Relaxed structures from a DFT study of these cases:
- N on Si's site with added H near the interface of nitrided SiO2 on 4H-SiC(11-20)
- N on Si's site near the interface of nitrided SiO2 on 4H-SiC(11-20)

They can include metastable forms and reference structures, such as a clean host or a free molecule. Learned potentials proposed many of the starting structures, and made any amorphous part.

A periodic cell (C68H5N13O60Si106, charge +4), relaxed in r2SCAN:
252
Lattice="10.6618 0 0 0 10.0772 0 0.2082 1.0451 27.3764" pbc="T T T"
C 2.72 2.142 0.543
Si 2.637 0.183 0.551
Si 0.937 2.883 0.602
Si 9.937 5.401 0.644
Si 8.023 0.414 0.695
Si 6.26 2.87 0.749
Si 4.579 5.305 0.744
Si 0.936 7.848 0.739
Si 6.201 7.829 0.682
C 6.302 9.704 0.691
N 7.84 2.163 0.91
N 0.861 4.645 0.855
N 6.199 4.619 0.9
N 4.629 7.052 0.908
N 10.013 7.145 0.902
N 1.014 9.61 0.861
C 0.036 2.135 2.128
C 8.936 4.679 2.121
C 3.611 9.67 2.123
Si 0.074 0.25 2.157
Si 5.377 0.277 2.179
C 5.345 2.158 2.239
Si 3.564 2.755 2.168
Si 8.898 2.792 2.158
C 3.583 4.652 2.212
Si 1.806 5.285 2.183
Si 7.156 5.304 2.18
C 1.87 7.162 2.219
C 7.201 7.184 2.156
Si 3.645 7.769 2.184
Si 8.982 7.814 2.166
C 8.958 9.711 2.155
Si 2.724 0.228 3.697
Si 8.072 0.26 3.722
C 2.697 2.126 3.718
C 8.062 2.16 3.75
Si 0.903 2.761 3.706
C 0.936 4.648 3.749
Si 4.481 5.287 3.747
Si 9.809 5.296 3.711
Si 0.96 7.803 3.746
Si 6.301 7.811 3.726
C 0.937 9.691 3.745
C 6.28 9.7 3.725
Si 6.256 2.78 3.751
C 6.288 4.671 3.761
C 4.514 7.182 3.766
C 9.826 7.189 3.754
Si 0.064 0.246 5.282
Si 5.397 0.247 5.271
C 0.053 2.138 5.276
C 5.382 2.142 5.292
Si 3.588 2.761 5.267
Si 8.928 2.773 5.284
C 3.61 4.648 5.291
C 8.946 4.658 5.277
Si 1.817 5.281 5.283
Si 7.156 5.296 5.291
C 1.838 7.175 5.295
C 7.17 7.185 5.294
Si 3.621 7.807 5.286
Si 8.952 7.811 5.288
C 3.611 9.693 5.265
C 8.941 9.696 5.28
C 2.719 2.139 6.822
C 8.052 2.143 6.833
Si 0.934 2.765 6.819
Si 6.268 2.772 6.825
C 0.945 4.65 6.83
C 6.28 4.659 6.84
Si 4.491 5.285 6.827
Si 9.825 5.288 6.822
C 4.501 7.179 6.836
C 9.83 7.179 6.838
Si 0.948 7.805 6.827
Si 6.279 7.808 6.836
C 0.946 9.69 6.834
C 6.277 9.693 6.818
Si 2.723 10.325 6.815
Si 8.059 10.327 6.822
Si 5.386 10.33 8.347
C 5.385 2.146 8.364
C 10.72 2.138 8.367
Si 3.602 2.768 8.369
Si 8.941 2.763 8.37
C 8.944 4.65 8.369
C 3.609 4.655 8.368
Si 1.825 5.283 8.368
Si 7.168 5.282 8.377
C 1.827 7.178 8.368
C 7.173 7.175 8.402
Si 3.605 7.809 8.363
Si 8.948 7.805 8.374
C 3.609 9.697 8.363
C 8.947 9.69 8.365
Si 0.063 10.323 8.379
C 2.718 2.144 9.922
C 8.05 2.136 9.914
Si 0.936 2.762 9.912
Si 6.275 2.759 9.901
C 0.942 4.651 9.911
C 6.277 4.662 9.922
Si 4.498 5.285 9.899
Si 9.823 5.272 9.913
C 4.507 7.183 9.9
C 9.813 7.169 9.929
Si 0.955 7.802 9.909
Si 6.258 7.823 9.913
C 0.95 9.689 9.931
C 6.284 9.692 9.876
Si 2.722 10.326 9.91
Si 8.065 10.323 9.899
C 5.394 2.115 11.435
C 3.637 4.669 11.447
Si 1.845 5.267 11.441
C 1.876 7.177 11.427
Si 3.659 7.823 11.431
C 8.959 9.693 11.44
Si 5.39 10.286 11.394
C 10.711 2.137 11.454
Si 8.923 2.737 11.468
Si 3.6 2.761 11.472
C 8.918 4.651 11.463
Si 7.138 5.271 11.475
Si 8.97 7.824 11.47
C 3.611 9.7 11.456
Si 10.738 10.318 11.487
C 7.092 7.241 11.584
N 6.308 7.812 12.862
C 6.308 9.516 12.917
C 8.009 2.079 13.039
Si 0.907 2.729 13.027
Si 6.257 2.713 12.983
C 0.949 4.631 12.991
C 6.264 4.611 13.018
Si 4.516 5.285 13.002
Si 9.86 5.271 12.971
C 4.747 7.239 12.991
C 9.906 7.167 12.984
Si 1.051 7.804 12.985
Si 2.721 10.344 13.02
Si 8.092 10.256 12.996
C 2.685 2.148 13.051
C 0.968 9.684 13.089
N 7.161 7.27 14.131
N 2.165 7.094 14.173
N 10.583 2.018 14.333
N 5.258 2.071 14.258
N 3.533 4.626 14.313
N 9.034 9.606 14.344
Si 7.213 5.268 14.443
Si 1.916 5.377 14.422
Si 8.99 7.891 14.402
Si 5.363 10.383 14.399
Si 3.673 2.855 14.493
C 8.976 4.662 14.534
Si 3.703 7.846 14.498
C 3.66 9.686 14.492
Si 8.986 2.733 14.551
Si 10.641 10.349 14.596
H 6.607 7.625 14.922
H 3.166 10.027 15.414
O 6.391 9.966 15.555
O 0.875 5.288 15.693
O 9.419 7.099 15.747
H 8.398 2.256 15.817
O 6.447 5.117 15.818
Si 9.923 5.509 15.942
O 4.367 7.344 15.879
O 3.174 2.526 16.003
O 0.465 9.866 16.077
O 4.162 4.694 17.114
Si 6.424 10.015 17.171
Si 5.729 5.087 17.282
Si 3.348 3.327 17.442
O 9.502 5.047 17.408
Si 4.653 7.627 17.474
O 6.415 1.455 17.642
O 5.144 9.154 17.633
O 7.798 9.336 17.588
Si 0.542 9.981 17.738
O 5.835 6.587 17.85
O 0.365 1.463 18.064
O 1.895 3.574 18.057
O 6.449 3.994 18.195
O 1.977 9.491 18.283
O 3.36 7.356 18.375
O 4.253 2.516 18.508
O 10.097 9.121 18.553
Si 5.868 2.558 18.68
Si 0.927 2.656 18.994
Si 9.845 5.012 19.009
Si 8.549 9.259 19.025
O 0.404 6.039 19.296
Si 2.733 8.508 19.341
O 10.3 3.523 19.421
O 7.885 7.998 19.773
O 8.583 5.471 19.911
O 8.297 10.57 19.94
O 3.983 9.232 20.05
O 1.796 2.127 20.236
O 6.361 2.297 20.166
O 1.765 7.901 20.476
Si 0.644 6.776 20.732
Si 8.414 6.85 20.775
Si 7.231 1.181 20.961
O 9.884 7.387 21.227
O 6.158 10.13 21.435
Si 4.575 9.757 21.459
Si 2.351 1.811 21.71
O 3.748 1.023 21.766
O 1.033 5.692 21.873
O 7.443 6.625 22.034
O 8.057 1.944 22.125
O 1.185 0.948 22.447
O 4.301 8.594 22.549
O 2.65 3.145 22.585
O 9.678 4.105 22.625
O 6.997 4.205 22.935
Si 8.325 3.27 23.026
Si 0.183 5.136 23.139
Si 6.827 5.779 23.285
O 5.297 6.297 23.566
Si 4.948 7.876 23.833
O 10.191 6.347 23.964
Si 1.031 10.829 24.039
Si 2.318 3.373 24.147
O 6.4 8.531 24.056
O 1.204 4.519 24.225
O 10.148 10.709 24.436
O 1.905 9.566 24.514
O 8.591 2.789 24.565
O 7.683 5.975 24.665
O 1.675 2.036 24.8
O 8.902 8.251 25.05
O 3.602 3.743 25.057
Si 9.095 6.648 25.079
O 4.03 8.212 25.149
O 7.572 10.522 25.053
Si 8.911 1.336 25.173
Si 7.449 8.928 25.179
Si 2.86 9.16 25.735
Si 4.04 4.007 26.567
O 9.523 6.12 26.57
O 6.929 8.392 26.625
O 3.397 10.482 26.608
O 9.197 1.34 26.778
O 5.588 3.485 26.818
H 0.387 3.616 26.758
O 4.098 5.632 26.834
O 1.908 8.363 26.796
H 5.989 11.084 27.16

A periodic cell (C68H5N13O60Si106, charge -1, net moment 1 μB), relaxed in r2SCAN:
252
Lattice="10.6618 0 0 0 10.0772 0 0.2082 1.0451 27.3764" pbc="T T T"
Si 2.631 0.173 0.601
C 2.718 2.136 0.562
Si 0.942 2.887 0.64
Si 8.01 0.408 0.73
Si 9.945 5.391 0.685
Si 6.192 7.822 0.713
C 6.297 9.696 0.701
Si 6.262 2.86 0.787
Si 4.582 5.293 0.781
Si 0.931 7.846 0.774
N 1 9.61 0.848
N 7.848 2.158 0.909
N 0.871 4.65 0.853
N 6.207 4.613 0.897
N 4.617 7.045 0.903
N 10.004 7.142 0.896
C 0.035 2.134 2.133
C 8.928 4.675 2.125
C 7.199 7.178 2.149
C 3.612 9.666 2.127
Si 0.07 0.245 2.173
Si 5.37 0.27 2.203
C 5.341 2.154 2.246
Si 3.576 2.752 2.207
Si 8.905 2.784 2.181
C 3.577 4.649 2.22
Si 1.813 5.279 2.208
Si 7.158 5.291 2.202
C 1.869 7.16 2.22
Si 3.64 7.76 2.211
Si 8.974 7.806 2.183
C 8.956 9.708 2.156
Si 2.712 0.227 3.715
Si 8.062 0.256 3.74
C 2.687 2.127 3.727
Si 0.911 2.76 3.729
C 0.929 4.653 3.749
Si 9.815 5.291 3.734
C 9.824 7.192 3.749
Si 6.293 7.807 3.734
C 0.931 9.695 3.739
C 6.279 9.699 3.727
C 8.058 2.159 3.752
Si 6.264 2.775 3.769
C 6.279 4.669 3.759
Si 4.489 5.283 3.768
C 4.511 7.184 3.764
Si 0.951 7.802 3.759
Si 0.052 0.248 5.289
Si 5.386 0.249 5.277
C 0.043 2.142 5.277
C 5.374 2.144 5.289
Si 3.593 2.761 5.282
Si 8.931 2.77 5.298
C 3.598 4.651 5.291
C 8.933 4.659 5.277
Si 1.82 5.282 5.293
Si 7.158 5.292 5.298
C 1.834 7.18 5.286
C 7.169 7.186 5.267
Si 3.613 7.806 5.294
Si 8.943 7.807 5.292
C 3.605 9.696 5.263
C 8.937 9.697 5.279
C 2.709 2.145 6.821
C 8.041 2.145 6.832
Si 0.932 2.767 6.826
Si 6.264 2.771 6.833
C 0.936 4.655 6.826
C 6.271 4.66 6.829
Si 4.494 5.289 6.833
Si 9.823 5.289 6.83
C 4.499 7.186 6.823
C 9.83 7.183 6.822
Si 0.944 7.805 6.827
Si 6.276 7.808 6.812
C 0.937 9.696 6.826
C 6.267 9.697 6.809
Si 2.712 10.328 6.819
Si 8.045 10.326 6.829
C 1.841 7.184 8.348
C 7.159 7.188 8.328
C 5.373 2.144 8.357
C 10.706 2.142 8.361
Si 3.601 2.777 8.371
Si 8.928 2.765 8.382
C 3.606 4.664 8.364
C 8.935 4.654 8.367
Si 1.829 5.289 8.368
Si 7.159 5.297 8.377
Si 3.614 7.813 8.367
Si 8.937 7.798 8.371
C 3.596 9.705 8.357
C 8.931 9.691 8.364
Si 5.379 10.327 8.355
Si 10.704 10.325 8.377
C 8.035 2.132 9.916
C 2.707 2.166 9.914
Si 0.923 2.766 9.913
Si 6.261 2.776 9.898
C 0.942 4.652 9.901
C 6.272 4.653 9.903
Si 4.508 5.304 9.905
Si 9.821 5.278 9.921
C 4.508 7.2 9.9
C 9.851 7.173 9.888
Si 0.949 7.803 9.886
Si 6.295 7.801 9.906
C 0.928 9.695 9.918
C 6.262 9.696 9.881
Si 2.698 10.346 9.904
Si 8.039 10.314 9.917
C 7.266 7.114 11.279
C 10.699 2.122 11.445
C 5.376 2.172 11.429
Si 1.847 5.285 11.432
C 1.845 7.189 11.402
Si 3.604 7.848 11.424
Si 8.954 7.778 11.448
C 3.574 9.737 11.435
Si 5.358 10.353 11.392
Si 8.907 2.722 11.484
Si 3.597 2.806 11.464
C 8.935 4.612 11.463
C 3.645 4.709 11.452
Si 7.171 5.304 11.454
C 8.916 9.673 11.456
Si 10.694 10.302 11.486
C 6.131 9.626 12.94
C 2.668 2.174 13.034
Si 0.889 2.725 13.013
Si 6.252 2.797 12.995
C 0.953 4.628 12.973
C 6.311 4.696 13.044
Si 9.854 5.265 12.974
Si 4.566 5.392 13.004
C 9.894 7.15 12.966
C 4.567 7.388 13.001
Si 0.986 7.78 12.964
N 5.887 8.126 12.962
Si 8.01 10.196 13.041
Si 2.685 10.364 13.001
C 7.986 2.066 13.06
C 0.944 9.669 13.07
H 6.555 7.669 13.678
N 2.035 7.102 14.214
N 10.584 1.971 14.316
N 5.215 2.169 14.264
N 3.549 4.681 14.294
Si 1.926 5.371 14.395
N 9.008 9.531 14.37
Si 5.289 10.489 14.389
Si 9.004 2.721 14.548
Si 3.654 2.925 14.451
Si 8.979 7.737 14.523
Si 3.563 7.885 14.5
C 3.592 9.743 14.52
C 9.065 4.603 14.569
Si 7.314 5.364 14.554
N 7.48 7.021 14.642
Si 10.583 10.3 14.552
H 3.058 10.12 15.4
O 6.327 10.135 15.572
O 1.022 5.071 15.736
O 9.925 7.087 15.745
H 8.442 2.215 15.821
O 6.48 4.719 15.818
Si 10.084 5.458 15.909
O 4.162 7.356 15.917
O 3.124 2.57 15.973
O 0.452 9.889 16.078
Si 6.433 10.01 17.145
O 4.166 4.686 17.154
Si 5.769 4.998 17.214
Si 3.337 3.328 17.401
O 9.611 5.014 17.406
Si 4.694 7.575 17.418
O 7.831 9.354 17.56
O 5.896 6.531 17.699
O 5.208 9.091 17.653
Si 0.559 9.944 17.701
O 6.446 1.399 17.786
O 0.438 1.413 18.139
O 1.916 3.575 18.108
O 1.984 9.383 18.237
O 6.392 3.99 18.316
O 4.22 2.462 18.469
O 3.512 7.316 18.5
O 10.114 9.132 18.588
Si 5.822 2.537 18.715
Si 0.972 2.637 19.023
Si 9.914 4.992 18.983
Si 8.553 9.271 18.993
O 0.473 6.013 19.325
Si 2.783 8.489 19.33
O 10.348 3.508 19.471
O 7.91 8.003 19.768
O 8.652 5.471 19.898
O 8.272 10.563 19.948
O 3.941 9.344 20.067
O 6.271 2.278 20.235
O 1.847 2.129 20.285
O 1.819 7.893 20.495
Si 0.687 6.777 20.735
Si 8.456 6.849 20.745
Si 7.208 1.178 20.96
O 9.921 7.391 21.218
Si 4.57 9.771 21.484
O 6.161 10.117 21.482
Si 2.369 1.819 21.762
O 3.764 1.029 21.89
O 1.058 5.713 21.911
O 7.484 6.619 22.013
O 8.063 1.955 22.107
O 1.184 0.965 22.48
O 4.303 8.564 22.53
O 2.65 3.161 22.633
O 9.694 4.114 22.639
O 7.014 4.215 22.924
Si 8.336 3.271 23.021
Si 0.19 5.154 23.162
Si 6.855 5.794 23.272
O 5.317 6.299 23.544
Si 4.944 7.873 23.837
O 10.188 6.366 23.973
O 6.394 8.528 24.055
Si 1.029 10.837 24.075
Si 2.318 3.387 24.2
O 1.203 4.537 24.252
O 10.14 10.714 24.443
O 1.915 9.58 24.527
O 8.591 2.784 24.554
O 7.699 5.981 24.654
O 1.653 2.053 24.828
O 8.886 8.258 25.046
O 7.562 10.523 25.005
O 3.604 3.747 25.091
Si 9.102 6.659 25.113
O 4.011 8.214 25.132
Si 8.896 1.334 25.19
Si 7.431 8.935 25.196
Si 2.856 9.167 25.775
Si 4.041 3.998 26.624
O 9.534 6.126 26.579
O 6.903 8.406 26.62
O 3.394 10.49 26.615
O 9.162 1.325 26.777
O 5.594 3.48 26.831
H 0.409 3.622 26.78
O 4.109 5.627 26.844
O 1.888 8.367 26.797
H 5.966 11.088 27.187

A periodic cell (C68H5N13O60Si106, charge +1, net moment 1 μB), relaxed in r2SCAN:
252
Lattice="10.6618 0 0 0 10.0772 0 0.2082 1.0451 27.3764" pbc="T T T"
Si 2.634 0.173 0.592
C 2.725 2.133 0.558
Si 0.949 2.883 0.629
Si 8.017 0.402 0.722
Si 9.951 5.389 0.675
Si 6.198 7.818 0.709
C 6.304 9.691 0.702
Si 6.269 2.855 0.777
Si 4.588 5.288 0.772
Si 0.934 7.845 0.768
N 7.853 2.152 0.909
N 0.875 4.645 0.852
N 6.212 4.608 0.898
N 4.625 7.04 0.908
N 10.009 7.138 0.903
N 1.005 9.607 0.852
C 0.042 2.13 2.131
C 8.934 4.67 2.123
C 3.618 9.661 2.128
Si 0.074 0.241 2.167
Si 5.375 0.265 2.196
C 5.348 2.148 2.244
Si 3.583 2.746 2.195
Si 8.913 2.78 2.17
C 3.582 4.644 2.218
Si 1.819 5.275 2.197
Si 7.165 5.287 2.194
C 1.873 7.156 2.221
C 7.203 7.174 2.159
Si 3.645 7.755 2.204
Si 8.978 7.801 2.18
C 8.962 9.702 2.159
Si 2.719 0.22 3.705
Si 8.069 0.25 3.73
C 2.694 2.119 3.726
C 8.064 2.153 3.75
Si 0.919 2.754 3.716
C 0.934 4.646 3.747
Si 9.821 5.285 3.72
Si 6.297 7.8 3.736
C 0.938 9.688 3.741
C 6.286 9.692 3.732
Si 6.272 2.769 3.757
C 6.285 4.663 3.76
Si 4.494 5.276 3.755
C 4.516 7.177 3.767
C 9.828 7.186 3.755
Si 0.956 7.796 3.751
Si 0.059 0.241 5.277
Si 5.394 0.24 5.268
C 0.05 2.135 5.275
C 5.382 2.135 5.289
Si 3.6 2.752 5.268
Si 8.939 2.763 5.283
C 3.604 4.641 5.289
C 8.939 4.653 5.274
Si 1.826 5.274 5.278
Si 7.165 5.284 5.286
C 1.839 7.172 5.291
C 7.173 7.179 5.294
Si 3.618 7.798 5.284
Si 8.947 7.802 5.286
C 3.613 9.687 5.266
C 8.944 9.69 5.28
C 2.716 2.133 6.82
C 8.048 2.138 6.829
Si 0.94 2.758 6.81
Si 6.271 2.762 6.816
C 0.941 4.646 6.824
C 6.275 4.653 6.829
Si 4.496 5.276 6.817
Si 9.831 5.281 6.81
C 4.501 7.173 6.831
C 9.831 7.176 6.832
Si 0.945 7.799 6.816
Si 6.277 7.801 6.828
C 0.946 9.687 6.829
C 6.278 9.686 6.819
Si 2.72 10.318 6.807
Si 8.056 10.321 6.813
Si 3.604 7.802 8.348
Si 5.386 10.316 8.344
C 5.381 2.134 8.353
C 10.714 2.134 8.361
Si 3.603 2.755 8.357
Si 8.938 2.757 8.36
C 3.606 4.645 8.36
C 8.941 4.647 8.357
Si 1.828 5.277 8.352
Si 7.17 5.282 8.352
C 1.829 7.172 8.357
C 7.173 7.177 8.397
Si 8.947 7.803 8.362
C 3.608 9.689 8.36
C 8.944 9.689 8.362
Si 10.721 10.319 8.366
C 2.711 2.132 9.914
C 8.044 2.136 9.912
Si 0.934 2.753 9.898
Si 6.265 2.76 9.876
C 0.942 4.646 9.898
C 6.275 4.649 9.884
Si 4.497 5.275 9.882
Si 9.828 5.273 9.889
C 4.509 7.172 9.881
C 9.818 7.17 9.917
Si 0.961 7.798 9.895
Si 6.255 7.811 9.912
C 0.947 9.683 9.926
C 6.277 9.69 9.895
Si 2.723 10.312 9.905
Si 8.058 10.318 9.893
C 10.715 2.128 11.445
C 5.367 2.179 11.402
C 8.942 4.641 11.438
C 3.616 4.662 11.427
Si 7.158 5.192 11.424
Si 1.838 5.271 11.424
C 1.892 7.18 11.413
Si 3.694 7.805 11.42
C 8.936 9.69 11.444
Si 5.384 10.383 11.392
Si 8.936 2.746 11.453
Si 3.585 2.769 11.45
Si 8.973 7.805 11.465
C 3.625 9.695 11.46
Si 10.728 10.306 11.477
C 7.092 7.14 11.552
N 6.376 7.274 12.843
C 6.284 9.972 12.945
C 2.683 2.149 13.049
C 8.044 2.159 13.028
Si 0.903 2.717 13.018
Si 6.252 2.74 12.966
C 0.946 4.631 12.982
C 6.268 4.591 12.984
Si 4.504 5.224 12.98
Si 9.858 5.276 12.956
C 4.836 7.121 12.97
C 9.929 7.168 12.969
Si 1.062 7.809 12.966
Si 2.729 10.339 13.017
Si 8.08 10.36 12.99
H 6.189 8.905 13.095
C 0.967 9.681 13.088
N 7.192 7.05 14.003
N 2.21 7.118 14.138
N 10.581 1.996 14.33
N 5.236 2.221 14.301
N 3.505 4.641 14.313
Si 8.858 7.841 14.329
N 8.981 9.585 14.313
Si 7.211 5.284 14.425
Si 1.91 5.415 14.396
Si 5.366 10.561 14.415
Si 9.002 2.762 14.535
Si 3.642 2.896 14.491
C 8.99 4.66 14.527
Si 3.787 7.828 14.456
C 3.717 9.691 14.468
Si 10.595 10.316 14.572
H 3.186 9.956 15.394
O 6.367 10.119 15.589
O 0.871 5.355 15.678
O 9.356 7.108 15.706
H 8.405 2.271 15.795
O 6.466 4.962 15.807
Si 9.906 5.547 15.898
O 4.312 7.323 15.893
O 3.131 2.538 16.006
O 0.419 9.86 16.079
O 4.168 4.688 17.122
Si 5.75 5.051 17.245
Si 6.425 10.025 17.178
Si 3.338 3.333 17.431
O 9.522 5.086 17.39
Si 4.686 7.599 17.448
O 5.173 9.122 17.641
O 7.81 9.355 17.589
Si 0.54 9.97 17.72
O 6.417 1.425 17.77
O 5.872 6.557 17.802
O 0.412 1.453 18.082
O 1.897 3.6 18.078
O 6.426 3.991 18.242
O 1.971 9.435 18.25
O 3.429 7.335 18.42
O 4.226 2.513 18.516
O 10.098 9.15 18.589
Si 5.837 2.566 18.727
Si 0.934 2.668 18.999
Si 9.856 5.028 18.978
Si 8.541 9.287 19.027
O 0.426 6.036 19.3
Si 2.753 8.497 19.326
O 10.292 3.53 19.399
O 7.888 8.026 19.791
O 8.602 5.495 19.896
O 8.273 10.595 19.95
O 3.96 9.281 20.051
O 6.313 2.33 20.231
O 1.788 2.162 20.265
O 1.789 7.892 20.475
Si 0.658 6.777 20.73
Si 8.427 6.865 20.77
Si 7.21 1.202 20.977
O 9.9 7.4 21.217
Si 4.561 9.771 21.468
O 6.146 10.142 21.45
Si 2.342 1.83 21.737
O 3.738 1.037 21.796
O 1.034 5.7 21.883
O 7.462 6.628 22.031
O 8.056 1.957 22.134
O 1.177 0.963 22.463
O 4.3 8.59 22.539
O 2.649 3.16 22.614
O 9.687 4.108 22.638
O 7.007 4.219 22.937
Si 8.329 3.278 23.044
Si 0.184 5.15 23.156
Si 6.839 5.796 23.292
O 5.303 6.308 23.552
Si 4.941 7.885 23.841
O 10.18 6.363 23.963
O 6.394 8.536 24.057
Si 1.024 10.84 24.062
Si 2.321 3.389 24.183
O 1.213 4.546 24.236
O 10.136 10.72 24.433
O 1.911 9.584 24.52
O 8.59 2.793 24.575
O 7.691 5.986 24.667
O 1.652 2.057 24.81
O 8.891 8.261 25.044
O 7.563 10.526 25.021
O 3.608 3.741 25.08
Si 9.101 6.661 25.107
O 4.011 8.221 25.137
Si 8.899 1.335 25.193
Si 7.436 8.936 25.197
Si 2.851 9.171 25.765
Si 4.047 3.993 26.61
O 9.541 6.126 26.574
O 6.915 8.397 26.626
O 3.394 10.49 26.613
O 9.178 1.317 26.782
O 5.598 3.474 26.828
H 0.41 3.616 26.775
O 4.114 5.621 26.841
O 1.889 8.368 26.795
H 5.973 11.082 27.187
